DFT results

Task: estimate the DFT (r2SCAN) result for the (010) WNbO4 surface (Pbcn, #60).
Answer: surface energy per unit area 1.74 J/m2

Q: What does DFT (r2SCAN) give for the (20-1) surface of KHf5Se8 (C2/m)?
A: The surface energy per unit area is 0.27 J/m2.

Task: estimate the r²SCAN+rVV10 result for the (11-1) Cu2Sc6O surface (P2_1/c, #14).
Answer: surface energy per unit area 1.74 J/m2

Task: estimate the DFT (r2SCAN) result for the (310) Sc4NiCuS8 surface (F-43m, #216).
Answer: surface energy per unit area 0.59 J/m2

Task: estimate the r²SCAN+rVV10 result for the (10-1) surface of BaAl2Te4 (P2/m).
Answer: surface energy per unit area 0.50 J/m2

Task: estimate the DFT (r2SCAN) result for the (011) InHgKRb2TeS3 surface (P2_1/c, #14).
Answer: surface energy per unit area 0.20 J/m2

Q: What does DFT (r2SCAN) give for the (210) surface of HfNi5 (F-43m)?
A: The surface energy per unit area is 2.56 J/m2.

Task: estimate the DFT (r2SCAN) result for the (01-12) IrAl4F15 surface (R-3c, #167).
Answer: surface energy per unit area 1.21 J/m2

Task: estimate the DFT (r2SCAN) result for the (10-15) Co2Mn3As5 surface (P6_3/mmc, #194).
Answer: surface energy per unit area 1.11 J/m2

Task: estimate the DFT (r2SCAN) result for the (111) surface of ZrOS (P213).
Answer: surface energy per unit area 0.86 J/m2

Q: What does r²SCAN+U+rVV10 give for the (010) CrLiF6 surface (P-1, #2)?
A: The surface energy per unit area is 0.17 J/m2.

Task: estimate the DFT (r2SCAN) result for the (110) surface of PtBe (P213).
Answer: surface energy per unit area 1.84 J/m2

Q: What does DFT (r2SCAN) give for the (31-1) Ta2Ti2O9 surface (C2/c, #15)?
A: The surface energy per unit area is 1.12 J/m2.

Task: estimate the DFT (r2SCAN) result for the (311) Pb6PdY2 surface (Fm-3m, #225) (remark: perhaps lowered by a distortion).
Answer: surface energy per unit area 0.18 J/m2

Task: estimate the DFT (r2SCAN) result for the (010) PtY2 surface (Pnma, #62).
Answer: surface energy per unit area 1.11 J/m2

Q: What does DFT (r2SCAN) give for the (001) MoZr4C5 surface (I4/m, #87)?
A: The surface energy per unit area is 1.41 J/m2.

Q: What does DFT (r2SCAN) give for the (110) BeZnPN3 surface (Cc, #9)?
A: The surface energy per unit area is 1.98 J/m2.

Task: estimate the r²SCAN+rVV10 result for the (01-12) rhombohedral GeTe surface.
Answer: surface energy per unit area 0.37 J/m2

Task: estimate the DFT (PBEsol) result for the (013) In2Tl2PtPd3CaBa surface (Pm, #6).
Answer: surface energy per unit area 0.79 J/m2

Measurements on ZrO2 (monoclinic, P21/c) find a mean surface energy of 1.9 J/m² (surface enthalpy, derived from experimental data).
Task: estimate the DFT (r2SCAN) result for the (010) ZrO2 surface (Pbcn, #60).
Answer: surface energy per unit area 1.32 J/m2

Task: estimate the r²SCAN+rVV10 result for the (111) Au3Cu3Cs2S4 surface (Cm, #8) (remark: may be polar).
Answer: surface energy per unit area 0.37 J/m2

Task: estimate the r²SCAN+rVV10 result for the (31-1) surface of monoclinic BaBiO3 (C2/m).
Answer: surface energy per unit area 0.81 J/m2

Task: estimate the DFT (r2SCAN) result for the (001) surface of HfZrTeSe3 (C2/m).
Answer: surface energy per unit area 0.04 J/m2

Task: estimate the DFT (r2SCAN) result for the (11-20) AgYF4 surface (P3, #143).
Answer: surface energy per unit area 0.59 J/m2

Task: estimate the DFT (r2SCAN) result for the (10-13) surface of Hf2Zr6N (P-3m1).
Answer: surface energy per unit area 1.92 J/m2

Task: estimate the DFT (r2SCAN) result for the (10-11) surface of YRh3 (R-3m).
Answer: surface energy per unit area 1.96 J/m2

Task: estimate the r²SCAN+rVV10 result for the (01-11) Ac2KSbTe2 surface (P-3m1, #164).
Answer: surface energy per unit area 0.60 J/m2

Q: What does DFT (r2SCAN) give for the (130) CuY2NaSe4 surface (Cmcm, #63)?
A: The surface energy per unit area is 0.48 J/m2.

Task: estimate the DFT (r2SCAN) result for the (010) surface of Sn2TeSe (Pmc21).
Answer: surface energy per unit area 0.18 J/m2

Task: estimate the r²SCAN+rVV10 result for the (210) WCs2O4 surface (Pnma, #62).
Answer: surface energy per unit area 0.36 J/m2

Q: What does DFT (r2SCAN) give for the (10-10) Th3Sr2Ge3C surface (P6_3/mcm, #193)?
A: The surface energy per unit area is 0.97 J/m2.

Q: What does r²SCAN+rVV10 give for the (114) surface of Os5Ga2Si6 (I4122) (remark: perhaps lowered by a distortion)?
A: The surface energy per unit area is 2.44 J/m2.